DFT results

Formula	Symmetry	Case	Theory	E_f [eV per atom]	measured
AgAuTeS₃	P2₁/m	-	r2SCAN	-0.1	-
BaAgIn₃	I4mm	-	r2SCAN	-0.5	-
CaSnSe₂	P4/mmm	-	r2SCAN	-1.4	-
CuRh2Te4	Fd-3m	-	r2SCAN	-0.4	-
CuScSeS	P3m1	-	r2SCAN+rVV10	-1.4	-
Cu3Au-type Ni₃Sn	-	-	r2SCAN	-0.1	Ni3Sn (P63/mmc): formation enthalpy = -97.3 kJ/mol (298 K)
Ag₂CdSnSe₃S	Cm	-	r2SCAN+rVV10	-0.4	-
SrSbSe₂F	P4/nmm	-	vdW-DF3-opt2	-1.8	-
Nb₅₄F	P4̄m2	no spin	r2SCAN	0.0	-
Ti₅Sn₂	C2/m	-	r2SCAN	-0.3	-
Ba₂RhCu	P6₃/mmc	-	vdW-DF-cx	-0.2	-
CdSb2S4	C2/m	-	r2SCAN+rVV10	-0.4	-
LaRuSb2	P4/nmm	-	r2SCAN+rVV10	-0.8	-
AcSnO	P4/nmm	-	r2SCAN	-2.3	-
Mg7Al22O40	Cm	-	r2SCAN	-3.2	-
NbRu₂Pt	P4/mmm	-	r2SCAN+rVV10	-0.4	-
Zn₇PbSi₈Sb₄As₁₂	P1	-	r2SCANh	-0.1	-
BaMg₂V₂O₈	P3̄	-	r2SCAN+U	-2.8	-
CuCd₂GaTe₄	I4̄	-	HSE06	-0.5	-
Ca₃Al₂O₆	R3̄	-	r2SCAN	-3.2	Ca3Al2O6 (Pa-3): formation enthalpy = -3556.4 kJ/mol, or -3.3509 eV/atom (298 K)
Ra₄SrAu₂O₈	I4/mmm	-	r2SCAN	-2.0	-
Er₄RuHg	F4̄3m	-	r2SCAN+rVV10	-0.5	-
β-Cd₃TeO₆	-	-	HSE06	-1.1	-
Mg7Hg8SnO16	C2/m	-	r2SCANh	-1.6	-